First-principles data

Within r2SCAN, Fe5Ga3Ge2 (Cmcm) is found to have an average atomic basin volume of iron from Bader analysis of 11.8 Å3, an average atomic basin volume of gallium from Bader analysis of 15.4 Å3 and an average atomic basin volume of germanium from Bader analysis of 16.2 Å3.
PrCuPb (P6<sub>3</sub>/mmc, No. 194) was studied in r2SCAN, where its average atomic basin volume of praseodymium from Bader analysis equals 22.6 Å3, its average atomic basin volume of copper from Bader analysis equals 19.2 Å3 and its average atomic basin volume of lead from Bader analysis equals 32.9 Å3.
Within r2SCAN, Rh2PtB2 (Cc) is found to have an average atomic basin volume of rhodium from Bader analysis of 14.4 Å3, an average atomic basin volume of platinum from Bader analysis of 16.4 Å3 and an average atomic basin volume of boron from Bader analysis of 6.0 Å3.
Within r2SCAN+rVV10, C<sub>10</sub>H<sub>18</sub>N<sub>4</sub>O<sub>2</sub> (P2<sub>1</sub>2<sub>1</sub>2, No. 18) is found to have an average atomic basin volume of carbon from Bader analysis of 7.3 Å3, an average atomic basin volume of hydrogen from Bader analysis of 5.7 Å3, an average atomic basin volume of oxygen from Bader analysis of 18.6 Å3 and an average atomic basin volume of nitrogen from Bader analysis of 12.0 Å3.
Ca<sub>3</sub>Al<sub>2</sub>Sb<sub>4</sub> (Pnnm, No. 58) was studied in r2SCAN+rVV10, where its average atomic basin volume of calcium from Bader analysis equals 15.1 Å3, its average atomic basin volume of aluminum from Bader analysis equals 10.8 Å3 and its average atomic basin volume of antimony from Bader analysis equals 48.3 Å3.
Within r2SCAN+rVV10, Nb<sub>2</sub>VTe<sub>4</sub>Se<sub>2</sub> (P3m1, No. 156) is found to have an average atomic basin volume of niobium from Bader analysis of 15.6 Å3, an average atomic basin volume of vanadium from Bader analysis of 10.9 Å3, an average atomic basin volume of tellurium from Bader analysis of 32.7 Å3 and an average atomic basin volume of selenium from Bader analysis of 30.0 Å3.
YRh<sub>4</sub>ZnIn<sub>2</sub> (P4/mmm, No. 123) was studied in r2SCAN, where its average atomic basin volume of yttrium from Bader analysis equals 12.9 Å3, its average atomic basin volume of rhodium from Bader analysis equals 18.7 Å3, its average atomic basin volume of zinc from Bader analysis equals 11.9 Å3 and its average atomic basin volume of indium from Bader analysis equals 15.7 Å3.
Within r2SCAN, GaNbO<sub>4</sub> (Pnc2, No. 30) is found to have an average atomic basin volume of gallium from Bader analysis of 7.1 Å3, an average atomic basin volume of niobium from Bader analysis of 9.0 Å3 and an average atomic basin volume of oxygen from Bader analysis of 11.9 Å3.
Within r2SCAN, BaNi<sub>2</sub>Ge<sub>2</sub> (C2/m, No. 12) is found to have an average atomic basin volume of barium from Bader analysis of 27.4 Å3, an average atomic basin volume of nickel from Bader analysis of 15.2 Å3 and an average atomic basin volume of germanium from Bader analysis of 22.5 Å3.
YNi<sub>4</sub>ZnGa<sub>2</sub> (R-3m, No. 166) was studied in r2SCAN, where its average atomic basin volume of yttrium from Bader analysis equals 15.5 Å3, its average atomic basin volume of nickel from Bader analysis equals 14.6 Å3, its average atomic basin volume of zinc from Bader analysis equals 10.9 Å3 and its average atomic basin volume of gallium from Bader analysis equals 14.3 Å3.
MgAg<sub>8</sub>Al<sub>2</sub> (C2/m, No. 12) was studied in r2SCAN, where its average atomic basin volume of magnesium from Bader analysis equals 6.2 Å3, its average atomic basin volume of silver from Bader analysis equals 19.5 Å3 and its average atomic basin volume of aluminum from Bader analysis equals 11.5 Å3.
Within r2SCAN+rVV10, C<sub>10</sub>H<sub>8</sub>Br<sub>2</sub>Fe (P2<sub>1</sub>, No. 4) is found to have an average atomic basin volume of iron from Bader analysis of 10.2 Å3, an average atomic basin volume of carbon from Bader analysis of 10.6 Å3, an average atomic basin volume of hydrogen from Bader analysis of 6.5 Å3 and an average atomic basin volume of bromine from Bader analysis of 33.8 Å3.
CmCu<sub>2</sub>P<sub>2</sub> (P-3m1, No. 164) was studied in r2SCAN, where its Bader basin volume averaged over Cm sites equals 18.9 Å3, its average atomic basin volume of copper from Bader analysis equals 13.0 Å3 and its average atomic basin volume of phosphorus from Bader analysis equals 20.5 Å3.
Y<sub>3</sub>Fe<sub>2</sub>Ga<sub>9</sub> (Immm, No. 71) was studied in r2SCAN, where its average atomic basin volume of yttrium from Bader analysis equals 15.8 Å3, its average atomic basin volume of iron from Bader analysis equals 14.8 Å3 and its average atomic basin volume of gallium from Bader analysis equals 18.8 Å3.
C<sub>6</sub>H<sub>2</sub>Cl<sub>2</sub>INO<sub>2</sub> (Pnma, No. 62) was studied in r2SCAN+rVV10, where its average atomic basin volume of carbon from Bader analysis equals 9.7 Å3, its average atomic basin volume of hydrogen from Bader analysis equals 5.9 Å3, its average atomic basin volume of oxygen from Bader analysis equals 16.4 Å3, its average atomic basin volume of nitrogen from Bader analysis equals 6.6 Å3, its average atomic basin volume of iodine from Bader analysis equals 42.6 Å3 and its average atomic basin volume of chlorine from Bader analysis equals 29.3 Å3.
CaRu<sub>2</sub>Ga<sub>3</sub> (P6/mmm, No. 191) was studied in r2SCAN, where its average atomic basin volume of calcium from Bader analysis equals 13.8 Å3, its average atomic basin volume of ruthenium from Bader analysis equals 20.2 Å3 and its average atomic basin volume of gallium from Bader analysis equals 16.6 Å3.
Within r2SCAN+U, LiSrCoF<sub>6</sub> (P2<sub>1</sub>/c, No. 14) is found to have an average atomic basin volume of lithium from Bader analysis of 2.9 Å3, an average atomic basin volume of strontium from Bader analysis of 16.7 Å3, an average atomic basin volume of cobalt from Bader analysis of 7.2 Å3 and an average atomic basin volume of fluorine from Bader analysis of 14.9 Å3.
LuMn<sub>2</sub> (Cmcm, No. 63) was studied in r2SCAN, where its average atomic basin volume of lutetium from Bader analysis equals 16.4 Å3 and its average atomic basin volume of manganese from Bader analysis equals 19.2 Å3.
Within r2SCAN+rVV10, C<sub>14</sub>H<sub>11</sub>NO<sub>2</sub> (P-1, No. 2) is found to have an average atomic basin volume of carbon from Bader analysis of 9.3 Å3, an average atomic basin volume of hydrogen from Bader analysis of 6.2 Å3, an average atomic basin volume of oxygen from Bader analysis of 15.7 Å3 and an average atomic basin volume of nitrogen from Bader analysis of 12.9 Å3.
Cu<sub>3</sub>Co<sub>3</sub>S<sub>8</sub> (R-3m, No. 166) was studied in r2SCAN, where its average atomic basin volume of copper from Bader analysis equals 12.1 Å3, its average atomic basin volume of cobalt from Bader analysis equals 9.0 Å3 and its average atomic basin volume of sulfur from Bader analysis equals 18.9 Å3.
Within r2SCAN, V<sub>2</sub>CrFe (P4/mmm, No. 123) is found to have an average atomic basin volume of vanadium from Bader analysis of 11.1 Å3, an average atomic basin volume of chromium from Bader analysis of 13.7 Å3 and an average atomic basin volume of iron from Bader analysis of 14.9 Å3.
C15H13ClN2O3 (P-1) was studied in r2SCAN+rVV10, where its average atomic basin volume of carbon from Bader analysis equals 9.7 Å3, its average atomic basin volume of hydrogen from Bader analysis equals 5.7 Å3, its average atomic basin volume of oxygen from Bader analysis equals 15.9 Å3, its average atomic basin volume of nitrogen from Bader analysis equals 13.2 Å3 and its average atomic basin volume of chlorine from Bader analysis equals 28.6 Å3.
Within r2SCAN, Sr<sub>4</sub>Pt<sub>2</sub>Ga<sub>3</sub> (C2/m, No. 12) is found to have an average atomic basin volume of strontium from Bader analysis of 23.7 Å3, an average atomic basin volume of platinum from Bader analysis of 30.5 Å3 and an average atomic basin volume of gallium from Bader analysis of 29.4 Å3.
SrAu<sub>2</sub>Sn<sub>2</sub> (C2/m, No. 12) was studied in r2SCAN, where its average atomic basin volume of strontium from Bader analysis equals 20.7 Å3, its average atomic basin volume of gold from Bader analysis equals 27.3 Å3 and its average atomic basin volume of tin from Bader analysis equals 26.1 Å3.
Rb<sub>2</sub>KZnF<sub>6</sub> (I4/m, No. 87) was studied in r2SCAN, where its average atomic basin volume of rubidium from Bader analysis equals 26.1 Å3, its average atomic basin volume of potassium from Bader analysis equals 17.3 Å3, its average atomic basin volume of zinc from Bader analysis equals 7.3 Å3 and its average atomic basin volume of fluorine from Bader analysis equals 15.7 Å3.
Within r2SCAN, SrAg<sub>2</sub>In (P6<sub>3</sub>/mmc, No. 194) is found to have an average atomic basin volume of strontium from Bader analysis of 21.3 Å3, an average atomic basin volume of silver from Bader analysis of 27.1 Å3 and an average atomic basin volume of indium from Bader analysis of 29.0 Å3.
Mg<sub>3</sub>IrPd<sub>2</sub>Ga<sub>3</sub> (P-62m, No. 189) was studied in r2SCAN, where its average atomic basin volume of magnesium from Bader analysis equals 5.7 Å3, its average atomic basin volume of iridium from Bader analysis equals 24.7 Å3, its average atomic basin volume of palladium from Bader analysis equals 25.7 Å3 and its average atomic basin volume of gallium from Bader analysis equals 17.1 Å3.
Within r2SCAN+U, MnV2(PO4)3 (C2/c) is found to have an average atomic basin volume of manganese from Bader analysis of 11.5 Å3, an average atomic basin volume of vanadium from Bader analysis of 7.2 Å3, an average atomic basin volume of phosphorus from Bader analysis of 2.8 Å3 and an average atomic basin volume of oxygen from Bader analysis of 15.2 Å3.
YSb<sub>2</sub> (Pnma, No. 62) was studied in r2SCAN+rVV10, where its average atomic basin volume of yttrium from Bader analysis equals 16.5 Å3 and its average atomic basin volume of antimony from Bader analysis equals 32.7 Å3.
YFe4Si6 (I-42m) was studied in r2SCAN, where its average atomic basin volume of yttrium from Bader analysis equals 13.7 Å3, its average atomic basin volume of iron from Bader analysis equals 12.6 Å3 and its average atomic basin volume of silicon from Bader analysis equals 14.5 Å3.
Within r2SCAN+rVV10, C<sub>10</sub>H<sub>14</sub>ClN<sub>5</sub>O<sub>4</sub> (P2<sub>1</sub>/m, No. 11) is found to have an average atomic basin volume of carbon from Bader analysis of 8.1 Å3, an average atomic basin volume of hydrogen from Bader analysis of 4.3 Å3, an average atomic basin volume of oxygen from Bader analysis of 17.2 Å3, an average atomic basin volume of nitrogen from Bader analysis of 12.7 Å3 and an average atomic basin volume of chlorine from Bader analysis of 35.1 Å3.
Within r2SCAN, Fe8Co2Ga (C2/m) is found to have an average atomic basin volume of iron from Bader analysis of 11.6 Å3, an average atomic basin volume of cobalt from Bader analysis of 11.8 Å3 and an average atomic basin volume of gallium from Bader analysis of 13.3 Å3.